crystal, space group, system, method, result
cubic zirconium (Zr), "Fm-3m, cubic", "(001) face, 6.8-Å-thick slab", DFT (PBE), "near-Fermi-level density of states (DOS, window half-width ≈ 0.2 eV) 1.952 states/eV per atom"
tetragonal copper tin oxide CuSnO2, "P4mm, tetragonal", "nanosheet, 1 layer thick", rev-vdW-DF2, "near-Fermi-level density of states (DOS, window half-width ≈ 0.2 eV) 0.244 states/eV per atom"
rock-salt ZrN, Fm-3m, "(110) surface, 11.4 Å film", DFT (PBE), "near-Fermi-level density of states (DOS, window half-width ≈ 0.2 eV) 0.433 states/eV per atom"
monoclinic hafnium vanadium selenide HfVSe4, "C2/m, monoclinic", "nanosheet, 2-layer-thick film", DFT (PBEsol), "near-Fermi-level density of states (DOS, window half-width ≈ 0.2 eV) 0.445 states/eV per atom; spin polarisation near the Fermi level 77.86 %; largest local spin magnetic moment μ_spin 1.484 Bohr magnetons"
monoclinic palladium nickel silicide PdNiSi2, "P21/m, monoclinic", "(001) face, 11.7-Å-thick slab", DFT (PBE), "near-Fermi-level density of states (DOS, window half-width ≈ 0.2 eV) 0.409 states/eV per atom"
Ta3CN2, Amm2, "(010) surface, 13.5 Å film", WC, "near-Fermi-level density of states (DOS, window half-width ≈ 0.2 eV) 0.386 states/eV per atom"
orthorhombic ordered W0.75Mo0.25, "Cmmm, orthorhombic", "(010) face, 9.0-Å-thick slab", r2SCAN meta-GGA, "near-Fermi-level density of states (DOS, window half-width ≈ 0.2 eV) 0.701 states/eV per atom"
TiVSi4, F222, "(110) surface, 6.1 Å film", DFT (PBEsol), "near-Fermi-level density of states (DOS, window half-width ≈ 0.2 eV) 0.876 states/eV per atom"
orthorhombic W2MoGe2Si4, "Imm2, orthorhombic", "(010) face, 4.9-Å-thick slab", DFT (PBE), "near-Fermi-level density of states (DOS, window half-width ≈ 0.2 eV) 0.490 states/eV per atom"
rhombohedral yttrium monochloride (YCl), "R-3m, rhombohedral", -, DFT-LDA, "near-Fermi-level density of states (DOS, window half-width ≈ 0.2 eV) 1.766 states/eV per atom; ⟨v_F⟩ 0.895 10⁵ m/s"
orthorhombic vanadium tantalum oxide VTaO4, "Cmmm, orthorhombic", -, DFT (PBE), "near-Fermi-level density of states (DOS, window half-width ≈ 0.2 eV) 0.511 states/eV per atom; spin polarisation near the Fermi level 95.90 %; largest local spin magnetic moment μ_spin 1.718 Bohr magnetons"
trigonal MnSiSb2, "P3m1, trigonal", "(11-20) face, 8.1-Å-thick slab", DFT-LDA, "near-Fermi-level density of states (DOS, window half-width ≈ 0.2 eV) 0.627 states/eV per atom; spin polarisation near the Fermi level -13.44 %; largest local spin magnetic moment μ_spin 3.643 Bohr magnetons"
tetragonal cobalt nickel silicide CoNiSi4, "P4/mmm, tetragonal", -, PW91, "near-Fermi-level density of states (DOS, window half-width ≈ 0.2 eV) 0.200 states/eV per atom"
monoclinic iron molybdenum silicide FeMoSi2, "P21, monoclinic", "(100) face, 13.9-Å-thick slab", DFT (PBEsol), "near-Fermi-level density of states (DOS, window half-width ≈ 0.2 eV) 0.826 states/eV per atom; spin polarisation near the Fermi level -1.69 %; largest local spin magnetic moment μ_spin 1.452 Bohr magnetons"
LiRuIn2, Fm-3m, "(110) surface, 9.1 Å film", r2SCAN meta-GGA, "near-Fermi-level density of states (DOS, window half-width ≈ 0.2 eV) 0.442 states/eV per atom"
trigonal manganese cobalt sulfide MnCoS2, "P-3m1, trigonal", "(10-10) face, 8.5-Å-thick slab", DFT (PBEsol), "near-Fermi-level density of states (DOS, window half-width ≈ 0.2 eV) 0.647 states/eV per atom; spin polarisation near the Fermi level 20.94 %; largest local spin magnetic moment μ_spin 2.596 Bohr magnetons"